r2SCAN on HSE06 geometries run on α-Al2O3 [R-3c], defect pair of Cl incorporated on the O sublattice and Si incorporated on the Al sublattice, charge +1, spin 1/2, about C1 symmetry, nucleus: Al with 5 O at 1.78 to 2.01 Å and 1 Cl at 2.12 Å, 4.1 Å from the atom with the most spin (remark: this charge is never the stable one; the isotropic part lacks core polarization) finished: isotropic ²⁷Al hyperfine coupling a = 20.5 MHz, axial ²⁷Al hyperfine coupling b (A∥ = a + 2b) = 1.51 MHz
r2SCAN on HSE06 geometries run on AlN, Ti incorporated on the Al sublattice, charge 0, spin 1/2, about Cs symmetry, nucleus: Al with 4 N at 1.88 to 1.90 Å, 3.03 Å from the atom with the most spin, mean of 2 alike (remark: the isotropic part lacks core polarization) finished: isotropic ²⁷Al hyperfine coupling a = 18.4 MHz, axial ²⁷Al hyperfine coupling b (A∥ = a + 2b) = 0.75 MHz